Q: What does r2SCAN+D3(BJ) give for Ag2CeN2 (space group P-3m1)?
A: The DOS near E_F (about ±0.2 eV) is 0.103 states/eV per atom.

Task: estimate the DFT-HSE06 result for La2Ni2Au (space group Cmmm) (-2.4% biaxial strain in the (001) plane).
Answer: DOS near E_F (about ±0.2 eV) 0.563 states/eV per atom

Task: estimate the DFT-PBEsol result for FeCo4Pt (space group P6/mmm) (strained +3% in shear between [0001] and [11-20]).
Answer: net magnetization 1.62 μ_B/atom

Q: What does DFT-r2SCAN give for AlGeP (space group P3m1)?
A: The photon energy at which the absorption coefficient reaches 10 μm⁻¹ is 2.544 eV, the R(589 nm) is 31.99 %, the n at 589 nm is 3.602, the n at 193 nm is 1.325 and the imaginary refractive index (193 nm) is 2.845.

Q: What does DFT-PBEsol give for Nb2In (space group I4/mmm)?
A: The mean atomic volume is 18.9 Å3/atom.

Task: estimate the r2SCAN+D3(BJ) result for CH4 (space group I-43m) (pressurized to 1.5 GPa).
Answer: calculated minimum vertical band gap 8.775 eV

Task: estimate the DFT-r2SCAN result for BaCd2P2 (space group P-3m1) (ε_biax = +1.5% in the (11-20) plane).
Answer: strain energy per atom 3.997 meV/atom and ⟨σ_∥⟩ (tension positive) 1.679 GPa

Q: What does MACE-MPA-0 (machine-learned potential) give for Sr2ZrBiO6 (space group P21/c)?
A: The frequency of the lowest Γ-point optical mode (negative values denote imaginary frequencies) is 57.66 1/cm.

Q: What does rVV10 give for C10H16O5 (space group P1) (pressurized to 2 GPa) (remark: doubtful: the cell isn't fully relaxed)?
A: The calculated energy band gap is 5.38 eV.

Task: estimate the HSE06+D3 result for CBr3F3Ge (space group C2/m) (pressurized to 4 GPa).
Answer: mean atomic volume 19.8 Å3/atom

Q: What does DFT-r2SCAN give for ZrV2N (space group Cmmm) (pressurized to 15 GPa)?
A: The mean atomic volume is 12.5 Å3/atom.

Task: estimate the r2SCAN+rVV10 result for Nb2Au (space group C2/m).
Answer: DOS near E_F (about ±0.2 eV) 0.857 states/eV per atom

Q: What does DFT-HSE06 give for TiCoNiAl (space group P4222)?
A: The DOS near E_F (about ±0.4 eV) is 0.535 states/eV per atom.

Q: What does MS-B86bl give for Ag8Si (space group I4/mmm) (remark: doubtful: it includes the strain energy of another functional's geometry)?
A: The enthalpy of formation is 0.08 eV atom⁻¹.

Q: What does DFT-r2SCAN give for GeSi5 (space group P-3m1) (-2% uniaxial deformation along [0001])?
A: The lattice constant a is 3.887 angstrom, the cell length c is 18.57 angstrom, the mass density is 2.912 g/cm^3, the mean nearest-neighbour distance is 2.340 angstrom, the d_min(Si–first shell) is 2.328 angstrom and the longest center-to-vertex distance in the Si coordination polyhedron is 2.367 angstrom.

Q: What does rev-vdW-DF2+U give for GeTiO3 (space group Pm-3m)?
A: The mean atomic volume is 11.9 Å3/atom.

Q: What does vdW-DF-C09 give for Y2ScInN4 (space group Pmmm)?
A: The calculated minimum vertical band gap is 0.601 eV.

Task: estimate the DFT-r2SCAN result for InAlO3 (space group Pm-3m) (remark: doubtful).
Answer: DOS near E_F (about ±0.2 eV) 0.223 states/eV per atom

Q: What does rVV10 give for C46H26Br6N8O12 (space group P-1) (at 3 GPa) (remark: without LO-TO splitting)?
A: The highest optical phonon frequency at Γ is 3241 1/cm.

Task: estimate the SevenNet-l3i5 (machine-learned potential) result for ZrTiCrC (space group P-6m2) (remark: doubtful: it relaxed to a cell whose proportions differ from the given one's by over 8%; without LO-TO splitting).
Answer: highest optical phonon frequency at Γ 560 1/cm

Task: estimate the DFT-HSE06 result for Mo3Ru3AgAl (space group Pmm2).
Answer: enthalpy of formation 0.19 eV atom⁻¹

Task: estimate the DFT-r2SCAN result for In3Au2Co2Sb3 (space group P3m1).
Answer: bulk modulus K 89 GPa

Task: estimate the optPBE-vdW result for MnNi7 (space group Cmmm) (on the lattice of MnPd7).
Answer: DOS near E_F (about ±0.2 eV) 1.594 states/eV per atom, spin polarisation near the Fermi level -76.54 % and highest spin magnetic moment among all atomic sites 3.795 μ_B

Task: estimate the DFT-PBEsol result for ZnH12TeO9 (space group R3).
Answer: elastic tensor component C33 62.49 GPa, elastic tensor component C44 10.52 GPa, Hill-averaged Poisson ratio 0.321, polycrystalline longitudinal elastic wave velocity v_l 4.722 km/s, polycrystalline shear wave velocity 2.425 km/s and θ_D from elastic constants 395.9 K